We ran r2SCAN+rVV10 on MoNbTi2Se8 in Cm, no. 8 (remark: doubtful: the cells may be in different spin or electronic states, so their differences needn't come from the stated change) and found that its density of states within about 0.4 eV of the Fermi level is 0.458 states/eV per atom and its largest spin moment on one atom is 0.454 μB. When a neutral missing O atom (site 4 of 8) in MoW3O8 in Cm, no. 8 (36-atom cell) is calculated with DFT (r2SCAN), the density of states within about 0.4 eV of the Fermi level is 0.257 states/eV per atom. When Ni6Fe5Mn in P4/mmm, no. 123 is calculated with hybrid DFT (HSE06), the density of states within about 0.4 eV of the Fermi level is 0.429 states/eV per atom, the spin polarisation near the Fermi level is -52.60 % and the largest spin moment on one atom is 3.760 μB. We ran DFT (r2SCAN) on Ti2ZrMoSe8 in C2/m and found that its density of states within about 0.4 eV of the Fermi level is 0.309 states/eV per atom and its largest spin moment on one atom is 1.585 μB. When Zr substituting for Y (next to 2 C and 1 N) in Y8C3NSe4 in R-3m, no. 166 (12.5% Zr) is calculated with DFT (r2SCAN), the density of states within about 0.4 eV of the Fermi level is 0.252 states/eV per atom. We ran r2SCAN-L on Ta4W5 in I4/mmm and found that its density of states within about 0.4 eV of the Fermi level is 0.695 states/eV per atom. When Co substituting for Al in AlNb4C3 MAX phase (25% Co) is calculated with DFT-PBEsol, the density of states within about 0.4 eV of the Fermi level is 0.367 states/eV per atom, the spin polarisation near the Fermi level is -3.35 %, the net spin moment of the cell is 0.380 μB and the largest spin moment on one atom is 0.409 μB. When Pb8Sc3Zr5 in Cm, no. 8 is calculated with DFT-PBEsol, the density of states within about 0.4 eV of the Fermi level is 0.524 states/eV per atom and the energy of mixing from ScPb and ZrPb in the Pnma structure is -2.822 meV/atom. When Bi2Y4AsTe in P2/m, no. 10 is calculated with DFT (r2SCAN), the density of states within about 0.4 eV of the Fermi level is 0.299 states/eV per atom. We ran DFT-PBEsol on a neutral Zn-on-Mg antisite in Ga2ZnRh2Mg in P-3m1, no. 164 (36-atom cell) and found that its density of states within about 0.4 eV of the Fermi level is 0.413 states/eV per atom. We ran optB88-vdW on Al2Pt2Ba in P4/nmm, no. 129 and found that its density of states within about 0.4 eV of the Fermi level is 0.559 states/eV per atom. When Y substituting for Sr in In4PdSr in P21/m, no. 11 (1 in 4) is calculated with hybrid DFT (HSE06), the density of states within about 0.4 eV of the Fermi level is 0.314 states/eV per atom. We ran DFT-PBEsol on InAlS2 in C2/m and found that its density of states within about 0.4 eV of the Fermi level is 0.068 states/eV per atom. We ran HISS on a neutral missing Si atom (site 2 of 3) in Pt3TaCa2Si4 in P-4m2, no. 115 (40-atom cell) and found that its density of states within about 0.4 eV of the Fermi level is 0.344 states/eV per atom. When Sn3Pd3Mg2 in P63/mcm, no. 193 is calculated with DFT-PBEsol, the density of states within about 0.4 eV of the Fermi level is 0.344 states/eV per atom. We ran r2SCAN+SOC on a neutral missing Nb atom (site 2 of 3) in TiNb3Hf3C7 in Cm, no. 8 (42-atom cell) and found that its density of states within about 0.4 eV of the Fermi level is 0.225 states/eV per atom. We ran DFT (r2SCAN) on Sb substituting for Cr (8-fold site) in Mo4Cr3 in I4/mmm (1 in 15) and found that its density of states within about 0.4 eV of the Fermi level is 0.701 states/eV per atom. We ran hybrid DFT (HSE06) on Zr2Y2N3 in C2/m, no. 12 and found that its density of states within about 0.4 eV of the Fermi level is 0.292 states/eV per atom. We ran HISS on CuAg9 in P2/m, no. 10 and found that its density of states within about 0.4 eV of the Fermi level is 0.212 states/eV per atom. We ran DFT-PBEsol on Sr2MnRh4Sb3 in P-4m2 (remark: not the ground state) and found that its density of states within about 0.4 eV of the Fermi level is 0.662 states/eV per atom, its spin polarisation near the Fermi level is -3.59 %, its shear modulus (Hill average) is 36.03 GPa, its Young's modulus (Hill average) is 97.25 GPa, its elastic constant C11 is 138.0 GPa and its elastic constant C12 is 76.76 GPa. When Ni6PdMn in P-6m2, no. 187 is calculated with optB86b-vdW, the density of states within about 0.4 eV of the Fermi level is 1.316 states/eV per atom, the spin polarisation near the Fermi level is -42.71 % and the largest spin moment on one atom is 3.359 μB. We ran DFT (r2SCAN) on a neutral Ge vacancy (4-fold site) in Ru3Ge7 in Im-3m (40-atom cell) and found that its density of states within about 0.4 eV of the Fermi level is 0.447 states/eV per atom. We ran hybrid DFT (HSE06) on a neutral Pd vacancy (site 2 of 4) in Cr2Pd9Sb in P4/mmm (24-atom cell) and found that its density of states within about 0.4 eV of the Fermi level is 0.463 states/eV per atom, its spin polarisation near the Fermi level is 23.58 %, its net spin moment of the cell is 14.29 μB and its largest spin moment on one atom is 3.676 μB. We ran DFT-PBEsol on Mn substituting for Ti in In2V3TiC2 in P3m1, no. 156 (1 in 4) and found that its density of states within about 0.4 eV of the Fermi level is 0.654 states/eV per atom, its spin polarisation near the Fermi level is 0.75 %, its net spin moment of the cell is 1.027 μB and its largest spin moment on one atom is 1.231 μB.